First-principles data

[DFT-LDA] Ca6SiCO2 (Fm-3m) (remark: doubtful: the cell and its end members may not have kept one structure): energy of mixing from Ca3SiO and Ca3CO in the Pm-3m structure = 16.60 meV/atom